DFT results

DFT-PBE gives a neutral vacancy on the Ga sublattice (V_Ga) (site 2 of 2) in InGa₂AlO₆ (Cm) (calculated in a cell of 30 atoms) a net μ_spin per cell of 2.999 Bohr magnetons and a largest single-site spin moment (m_max) of 0.633 Bohr magnetons. DFT-PBE predicts that ordered In₀.₂Ga₀.₈As(100) (Imm2) (t_film = 4.1 Å) has an electron affinity of 3.7 eV. DFT-PBEsol predicts that Fe₂TeSO₈F₂ (C2) has a largest single-site spin moment (m_max) of 3.705 Bohr magnetons. revPBE gives a (111) film of cobalt disilicide (CoSi₂) (ca. 12 Å thick, outermost silicon exchanged for vanadium) (remark: doubtful) an electronic DOS in a window of about ±0.2 eV centered on the Fermi energy of 0.435 states/eV per atom. rVV10 gives a neutral Si vacancy (site 2 of 2) in SnSi3O8 (C2/m) (48-atom cell, from the pure elements) (remark: doubtful: it includes the strain energy of another functional's geometry) an E_f of 13.0 eV. HSE06@PBE predicts that SrAgSF (P4/nmm) has a calculated minimum direct band gap of 2.307 eV. DFT-r2SCAN predicts that the (101̄0) surface plane of molybdenum mononitride (MoN) (P6₃/mmc) (t_film = 9.9 Å) (remark: doubtful: it includes the strain energy of another functional's geometry) has a surface energy σ of 2.1 J m⁻². PET-OMat-S (machine-learned potential) gives Ni₂GaSb (Pmn2₁) a shear modulus (VRH average) of 34.13 GPa, a Young's modulus E in the Hill approximation of 91.77 GPa, a VRH Poisson's ratio of 0.344, a longitudinal acoustic velocity (polycrystalline average) of 4.157 km s⁻¹, a polycrystalline shear wave velocity of 2.026 km s⁻¹ and a Debye temperature derived from elastic moduli of 272.2 K. DFT-PBE predicts that iron sesquioxide (Fe₂O₃) (R3̄c) has an electronic DOS in a window of about ±0.2 eV centered on the Fermi energy of 0.804 states/eV per atom, a near-EF spin polarization of -97.15 % and a largest single-site spin moment (m_max) of 0.938 Bohr magnetons. When it is measured, the ordered moment is 5 μB (α, corundum, for Fe, approximate, neutron diffraction). DFT-r2SCAN gives Hg at the In position (Hg_In) in a sheet of ordered In₀.₂₅Ga₀.₇₅Se (1 out of 4) (remark: doubtful) an electron affinity of 5.5 eV. DFT-r2SCAN predicts that Hf₂Ti₂CN₃(112̄0) (R3̄m) (t_film = 4.7 Å) (remark: doubtful: it includes the strain energy of another functional's geometry) has a surface energy σ of 3.3 J m⁻². RPBE gives RuNiAl₂ (P4/mmm) an electronic DOS in a window of about ±0.2 eV centered on the Fermi energy of 0.349 states/eV per atom and an average vF of 5.306 10⁵ m/s. DFT-r2SCAN gives fcc copper(001) (t_film = 10.7 Å) (remark: doubtful) an electronic DOS in a window of about ±0.2 eV centered on the Fermi energy of 0.315 states/eV per atom. SevenNet-0 (machine-learned potential) predicts that Hf₄ZrAl₃ (P6̄m2) has a bulk modulus K of 110 GPa. PET-OMat-S (machine-learned potential) gives a neutral vacancy on the As sublattice (V_As) in europium iron arsenide (EuFe₂As₂) (I4/mmm) (25-atom supercell, referenced to the pure elements) an E_f of 2.8 eV. DFT-r2SCAN predicts that TiNiAl₂(100) (I4/mmm) (t_film = 4.3 Å) has an electronic DOS in a window of about ±0.2 eV centered on the Fermi energy of 1.038 states/eV per atom. SevenNet-0+D3(BJ) (machine-learned potential) gives a neutral Li interstitial (Liᵢ) in antimony triiodide (SbI₃) (P3̄1m) (supercell size: 24 atoms, chemical potential limit: I-rich) an E_f of -2.4 eV. DFT (LDA) gives Cu at the Hg position (Cu_Hg) (next to 1 S and 3 Te) in ordered HgS₀.₅Te₀.₅ (R3m) (1 out of 14) an electronic DOS in a window of about ±0.4 eV centered on the Fermi energy of 0.159 states/eV per atom. PBE+D3(BJ) predicts that a sheet of ordered In₀.₅Ga₀.₅Se (R3m) (2-layer stack) has an average distance from each atom to its closest neighbor of 2.571 Å, a z_max − z_min of the atomic positions of 13.29 Å and an average layer-to-layer distance of 8.168 Å. MACE-MPA-0 (machine-learned potential) predicts that C at the N position (C_N) (site 4 of 4) in GeSi₂N₄ (R3m) (1 out of 16) has a substitution energy of 2.7 eV. MACE-MPA-0 (machine-learned potential) predicts that Pa₂SO₃ (Pn3̄m) has a highest zone-center phonon frequency of the computed cell of 373.8 cm⁻¹. DFT-PBEsol predicts that the (100) surface of ZrTiO4 (C2/m) (5.1 Å film) has an average distance from each atom to its closest neighbor of 1.959 Å, a slab thickness d between the centres of the outermost atoms of 3.957 Å and a closest atom–atom distance of 1.880 Å. DFT (LDA) gives a sheet of SnBiSbTe4 (R3m) (2 layers) (remark: doubtful) an electron affinity of 4.6 eV. DFT-r2SCAN gives Sn at the Al position (Sn_Al) (next to 12 Al) in CuAl₃ (P4/mmm) (1 out of 24) an electronic DOS in a window of about ±0.4 eV centered on the Fermi energy of 0.316 states/eV per atom. DFT-r2SCAN gives CsGeBr₂Cl(010) (Cm) (t_film = 8.0 Å) a calculated VBM–CBM gap of 3.5 eV. revPBE gives Nb substituting for Mo in K3Mo2O7I (P63/mmc) (1 in 4) a net μ_spin per cell of 1 Bohr magnetons and a largest single-site spin moment (m_max) of 0.468 Bohr magnetons. SevenNet-l3i5 (machine-learned potential) predicts that a neutral Al-on-Ga antisite in GaAlN2 (P3m1) (36-atom cell, from the pure elements) has an E_f of -1.9 eV. DFT-PBEsol predicts that YIn₃As₂Br₆ (Fmmm) has a V/N of 30 A^3/atom. DFT-PBEsol predicts that ZnCdGeSiO6 (R3) has a heat of formation of -1.9 eV/atom. SevenNet-0 (machine-learned potential) predicts that ordered ZnSe₀.₂₅S₀.₇₅ (Cm) has a V/N of 21 A^3/atom. DFT-PBE gives Sb at the Sn position (Sb_Sn) (next to 1 Si and 3 Sn) in ordered Sn₀.₅Ge₀.₂₅Si₀.₂₅ (R3m) (1 out of 14) a substitution energy of 0.1 eV. DFT (LDA) gives a neutral Li vacancy (6-fold site) in Li3N (P6/mmm) (32-atom cell) a largest single-site spin moment (m_max) of 0.244 Bohr magnetons.